According to r2SCAN meta-GGA, an O atom (bonded to 3 In; 2.25 Å from the defect) at interstitial H (charge -1; as H on metal; nearest metals Zn at 1.6 Å, In at 1.8 Å, In at 3.0 Å, Ga at 3.2 Å and In at 3.2 Å) in amorphous indium gallium zinc oxide with an atomic ratio of In:Ga:Zn = 4:1:1 (remark: such values missed their lab check; a learned potential made the glass; usually not the lowest form at this charge) has an electric quadrupole coupling constant C_Q of the O-17 nucleus of 3.48 MHz and an electric field gradient asymmetry parameter of 0.48. At the rev-vdW-DF2//r²SCAN+rVV10 level, the reaction Al* + 3 F* + 3 HI(g) → Al vacancy + AlI3(g) + 3 HF(g) at a top Al atom (originally bonded to 2 O and 2 F) on amorphous Al2O3 with 7.2 F per nm² (1.11 nm² cell) (remark: r2SCAN+rVV10 missed its lab check on which materials etch; one patch of a glass that a learned potential made; the surface is metastable, as it has a lower form) shows an overall reaction energy, normalized per atom removed of 3.77 eV. According to ωB97M-V/C-PCM//B3LYP-D4 with no outer waters, the displacement of 2 H2O from [Zn(H2O)6]²⁺(aq) by C2H8N2(aq) to form [Zn(C2H8N2)(H2O)4]²⁺(aq) (ligand, in any protonation state: ethylenediamine) (remark: the same calculation in ωB97M-V/SMD missed its lab check) has a log K for binding at 25 °C of 13.8. At the HSE06 on r²SCAN geometries level, a Zn atom (bonded to 6 O; 3.48 Å from the defect) at an O vacancy (charge 0; the missing O was bonded to 2 In, 1 Ga and 1 Zn; nearest metals Zn at 1.8 Å, In at 1.8 Å, Ga at 2.3 Å, In at 2.6 Å and Zn at 3.3 Å) in amorphous indium gallium zinc oxide with an atomic ratio of In:Ga:Zn = 1:3:6 (remark: such values missed their lab check; a learned potential made the glass; it may ionize in a larger cell; the sign means little, as η is near 1) shows a ⁶⁷Zn quadrupole coupling constant (C_Q) of -20.6 MHz. At the ωB97X-D3(BJ) level, gaseous TiCl2(NH2)⁻ (triplet, anion of: amidodichlorotitanium) shows a center-to-ligand Ti-Cl separation of 2.366 Å, a r(Ti-N) of 1.987 Å, a chlorine–titanium–chlorine angle of 126 deg and a Cl–Ti–N valence angle of 117 deg. According to r²SCAN+rVV10, the etch step (*Si)2(*SiCl)SiCl + H(g) → (*Si)2SiHCl + *SiCl• (H• breaking the Si-Si dimer bond) on Si(100)-(2×1) passivated with one Cl per dimer atom (two per dimer) (1.18 nm^2 surface supercell) has an equilibrium length of the newly formed Si-H bond in the optimized product structure of 1.49 Å. At the r2SCAN meta-GGA level, wz-AlN with B on 16.7% of all cation sites, added plane by plane to adjacent (0001) layers (single-domain configuration, supercell of Al40B8N48, σij = 0 for all components) (remark: not checked against measurements) shows a piezoelectric coefficient e33 of 1.55 C/m², a piezoelectric coefficient e31 of -0.40 C/m², a piezoelectric coefficient e15 of -0.30 C/m² and an e31,f of -0.83 C/m². At the PBEsol ΔSCF on r²SCAN+rVV10 geometries level, an O atom (bonded to H and C, and to Ir of the surface; donating an H bond to O) of intact adsorbed MeOH on Ir(111), with a quarter layer of O in fcc hollows (2×2) (coverage 0.98 per nm²) (remark: not checked against measurements) shows a core-level O 1s binding-energy shift (relative to O bonded to H and C in gaseous MeOH, after adding the adsorbate-free surface's work function) of -0.39 eV. At the r²SCAN ΔSCF on r²SCAN+rVV10 geometries level, an O atom (bonded to 2 H, and to Ga of the surface; donating an H bond to O) of intact adsorbed H2O on amorphous InGaZnO4 bearing 6.9 OH groups per square nanometer (surface coverage 0.86 nm⁻²) (remark: not checked against measurements; one small patch, and a learned potential made the glass; the surface is metastable, as it has a lower form) shows an O 1s XPS peak shift in binding energy, referenced to O with 2 bonded H neighbours in H2O vapour of -2.17 eV, an O 1s binding-energy shift excluding final-state relaxation, relative to O coordinated to 2 H in gaseous H2O of 0.42 eV and a final-state contribution to the O 1s core-level shift relative to O bonded to 2 H in gas-phase H2O of -2.59 eV. At the harmonic transition-state theory on r²SCAN+rVV10//rev-vdW-DF2 level, the bond-breaking step that turns adsorbed NH2 into adsorbed NH plus hydrogen adatom on Al/Sc-terminated Al3Sc(111) (remark: the same calculation in rev-vdW-DF2 missed its lab check on barriers) shows a log10 of the forward rate coefficient in s⁻¹ at 200 °C of 3.9, a log10 of the forward rate coefficient in s⁻¹ at 300 °C of 5.5, a log10 of the forward rate coefficient in s⁻¹ at 400 °C of 6.7 and a common logarithm of the rate constant of the back reaction in s⁻¹ per site, at 300 °C and unit coverages of -1.1. According to r2SCAN meta-GGA, Ru on N's site in Nb2N (space group P-31m) (the lowest of the inequivalent sites) (remark: not checked against measurements) has a solution energy of Ru relative to bulk Ru and N2 of 6.95 eV. At the rev-vdW-DF2 level, CH3O_ads → CH3_ads + O_ads on silicon-terminated Mo3Si(110) (remark: not checked against measurements) shows a surface reaction energy ΔE, each adsorbate in its own cell of -0.70 eV.